First-principles data

With r²SCAN, we obtain for Mg1 Te2 Zn1 (space group P3m1) a volume of 31.1 A^3/atom. Calculations on F4 Sn1 Sr1 (space group R-3m) with SevenNet-l3i5 (machine-learned potential) yield a C44 of 28.88 GPa, a Poisson's ratio (Hill) of 0.326, a polycrystalline longitudinal elastic wave velocity vl of 4.710 km s⁻¹, a polycrystalline transverse sound velocity of 2.391 km s⁻¹ and a Debye characteristic temperature from elastic data of 311.5 K. Calculations on C2 Ta1 W1 (space group P4/mmm) with PET-OMat-S (machine-learned potential) yield a modulus of rigidity (Hill average) of 166.6 GPa, an E_Hill of 429.6 GPa, a C11 of 548.0 GPa, a C12 of 289.7 GPa, a C13 of 173.0 GPa and a C33 of 692.3 GPa. With PBEsol, we obtain for fcc aluminium a DOS within ~0.2 eV of EF of 0.409 states/eV per atom, a mean magnitude of the group velocity on the Fermi surface of 14.48 10⁵ m/s, a modulus of rigidity (Hill average) of 42.43 GPa, an E_Hill of 110.3 GPa, a Poisson's ratio (Hill) of 0.300 and a polycrystalline longitudinal elastic wave velocity vl of 7.296 km s⁻¹. When it is measured, the shear modulus is 25 GPa, the Young's modulus is 70 GPa (bulk), the Poisson's ratio is 0.345 (fcc) and the longitudinal speed of sound is 6400 m/s (298 K). Calculations on 2H-germanium (+1.2% shear strain between [11-20] and [0001]) with PET-MAD-S 1.6 (machine-learned potential) yield an E_strain of 0.348 meV/atom and a τ of 0.385 GPa. Calculations on Al3 As1 P1 Sb1 (space group Imm2) with r2SCAN+rVV10 (remark: doubtful) yield a me* of 0.33 m_e. With LAK, we obtain for Bi1 Fe1 O6 Pb1 Ti1 (space group Imm2) (-1.5% biaxial strain in the (100) plane, other dimensions held) a largest local magnetic moment (spin contribution) of 4.059 μB. With PBE, we obtain for L12 Fe3Pd (space group Pm-3m) (remark: doubtful) a mean magnitude of the group velocity on the Fermi surface of 2.791 10⁵ m/s.